{"compound": "Pb2TeSe", "space_group": "#166", "method": "r2SCAN", "percentage of the positive CTE contribution offset by negative-Grüneisen modes at 300 K (r2SCAN) [%]": 0.00}
{"compound": "CaB2C6", "space_group": "#42", "method": "r2SCAN", "percentage of the positive CTE contribution offset by negative-Grüneisen modes at 300 K (r2SCAN) [%]": 3}